At the a mean-field microkinetic model on r²SCAN+rVV10//rev-vdW-DF2 (worse than guessing on published processes) level, the thermal ALD cycle Ru(Me-amd)2(CO)2 / purge / H2 / purge for Ru on Ru(0001) (doses: 10 Pa for 2 s then 100 Pa for 10 s, with 5 s purges, Me-amd: N,N'-dimethylacetamidinate) (remark: this model missed its lab check; the model has no sink for the precursor's carbon, so any that stays limits growth; self-limited growth) shows a net Ru growth per cycle (300 °C) of 2.4 atoms/nm² and a net Ru growth per cycle (400 °C) of 2.5 atoms/nm².

At the HSE level, substitutional tungsten on the gallium site (W(Ga)) in monoclinic Ga2O3 (on the 4i site with 6 O neighbours at a mean 2.00 Å) shows a distance from the W atom to its nearest neighbour, O (charge 0) of 2.07 Å and a displacement of the W atom from the lattice site (charge 0) of 0.05 Å.